{"formula": "amorphous In-Ga-Zn oxide (In:Ga:Zn = 1:3:6)", "case": "H atom (neighbours Ga at 1.60 Å (which has 3 O), Zn at 2.22 Å (4 O); nearest O at 2.63 and 2.79 Å) at an O vacancy holding one H (charge +1; as H on metal; the missing O was bonded to 1 Ga and 3 Zn; nearest metals Ga at 1.7 Å, Zn at 2.1 Å, Zn at 2.4 Å, Zn at 2.8 Å and Zn at 3.3 Å)", "xc": "DFT-r2SCAN", "remark": "such values missed their lab check, which had only other elements; a learned potential made the glass", "²H NMR quadrupolar coupling parameter C_Q [MHz]": 0.063, "asymmetry parameter of the nuclear quadrupole interaction": 0.09}
{"formula": "silanol-terminated SiO2(101) in the α-cristobalite structure, α_OH = 4.9 OH/nm² (single silanols only)", "case": "reaction O-Si(nPr)(OMe)2* + H → O-Si(nPr)(OMe)* + MeOH (ligand's removal by a hydrogen atom; following O-H* + Si(nPr)(OMe)3 → O-Si(nPr)(OMe)2* + MeOH; the grafted Si is bonded to one O of the surface), in-plane supercell area 1.63 nm²", "xc": "r²SCAN+rVV10", "remark": "not checked against measurements", "forward reaction barrier from the adsorbed state [eV]": 1.22, "transition state energy with respect to the isolated reactants [eV]": 1.16, "reverse barrier from the adsorbed products [eV]": 0.74, "overall reaction barrier, maximum energy rise from any state to a subsequent state, including product desorption [eV]": 1.22}
{"formula": "Al(CH3)* on Mo(321)", "case": "slab cell with a surface area of 1.11 nm²", "xc": "rev-vdW-DF2", "remark": "a forced packing, past saturation", "electron work function at a surface coverage of 13.5 nm⁻² [eV]": 4.31, "mean net charge per adsorbate from Bader analysis, coverage 13.5 per nm² [e]": 0.37}
{"formula": "oxidative addition of HI to Rh(acac)(CO) to form RhH(acac)I(CO) in the gas phase", "case": "acac: acetylacetonate", "xc": "ωB97X-D3(BJ)", "Hirshfeld charge on Rh in the product [e]": 0.38}
{"formula": "4H-SiC", "case": "(V_Si–H_i) defect complex, 4H polytype, charge 0, spin 3/2, on the hexagonal site of Si, about C3v symmetry, nucleus: Si with 4 C at 1.85 to 1.89 Å, 1.85 Å from the atom with the most spin, mean of 3 alike", "xc": "DD-PBE0 on HSE06 geometries", "remark": "a state with opposed spins is lower; not HSE06's ground state", "net spin within the atom's Voronoi cell [electrons]": 0.010}
{"formula": "pristine NiAl (110) facet", "case": "C atom (bonded to 3 H and N; one of 6 alike) of intact adsorbed HfCp(NMe2)3, surface concentration Γ = 1.08 nm⁻²", "xc": "r²SCAN on r²SCAN+rVV10 geometries", "remark": "the hole is probably overscreened in this small cell", "Bader charge of C with the core hole (hole charge included) [e]": -0.83, "increase in the adsorbate's Bader electron population with the core hole (an overestimate of the charge transfer)": 0.40}
{"formula": "ionizing collision of an electron with a free SiHF2Cl molecule producing SiHFCl + F⁺ + 2e", "xc": "CCSD(T)//ωB97X-D3(BJ)", "remark": "not checked against measurements", "0 K thermochemical limit for the reaction [eV]": 24.21}
{"formula": "5-atom Ir cluster on hydroxylated α-Al2O3(0001), with 15.3 bridging OH per nm²", "case": "lowest-energy structure found, unreacted with the surface", "xc": "r²SCAN+rVV10", "remark": "this method missed its lab check", "energy gain per atom on clustering of isolated adatoms (positive if clustering is favourable) [eV]": 2.79, "reaction energy for cluster(N) → cluster(N−1) + isolated adatom, all adsorbed [eV]": 3.31, "energy per atom relative to the bulk metal [eV]": 3.39, "binding energy per atom relative to free atoms (positive = bound) [eV]": 4.19, "splitting energy into 3-atom + 2-atom adsorbed clusters [eV]": 3.99}
{"formula": "monoclinic (P21/c) HfO2 where Gd and Ce occupy 12.5% and 6.25% of the cation sites and compensating vacancies occupy 3.12% of the O sites", "case": "σ = 0, single SQS configuration, Hf26Gd4Ce2O62", "xc": "DFT (LDA)", "direction-averaged clamped-strain static permittivity": 18.4, "lowest principal clamped static permittivity ε^S": 16.6, "intermediate principal component of the static permittivity tensor (clamped)": 18.2, "highest principal static relative permittivity at constant strain": 20.5}
{"formula": "single O_Si defect 1.4 Å beneath the Si-terminated NiSi2(111) surface", "case": "O does not stay on-site when relaxed", "xc": "rev-vdW-DF2", "remark": "metastable, as the impurity lies lower away from the site", "perpendicular height of oxygen measured from the outermost atoms of the clean surface [Å]": 0.10, "displacement Δr of O from its nominal lattice site [Å]": 1.95, "nearest-neighbor O–Si distance [Å]": 1.64, "nearest-neighbor O–Ni distance [Å]": 1.97, "AIM atomic charge q_O [e]": -1.33, "max. host atom displacement [Å]": 0.84}
{"formula": "Ca substituting for Hf paired with an O vacancy at the 180° domain wall on (010) in polar orthorhombic (Pca2₁) Hf0.5Zr0.5O2", "case": "for a complex in the 0 charge state at (0, 0, 0) and (0.25, -0.25, 0.25) of the nonpolar parent cell, one per 53 Å² of wall, 3-fold oxygen site, cation layers alternating along c, tetragonal distortion inverted, polar layers in registry, Pbca-like wall advancing as O moves through the cation plane", "xc": "HSE06 on r²SCAN+rVV10 geometries", "remark": "not checked against measurements", "E_a for the wall step through the defect, easier direction [eV]": 0.947, "barrier to the wall stepping through the defect in the less favourable direction [eV]": 1.045, "E_a for domain-wall motion past the defect (overall, easy direction) [eV]": 0.960, "overall activation energy for the domain wall to cross the defect, harder direction [eV]": 1.045, "barrier to domain-wall motion in the defect-free reference, same wall area [eV]": 0.849}
{"formula": "In-Zn-O in the amorphous phase (In:Zn at. ratio 1:3)", "case": "Zn atom (bonded to 4 O; 3.31 Å from the defect) at interstitial H (charge -1; as H on metal; nearest metals Zn at 1.7 Å, Zn at 1.7 Å, Zn at 2.9 Å, In at 2.9 Å and Zn at 3.1 Å)", "xc": "LAK on r²SCAN geometries", "remark": "such values missed their lab check; a learned potential made the glass; usually not the lowest form at this charge", "C_Q(⁶⁷Zn) [MHz]": 19.3}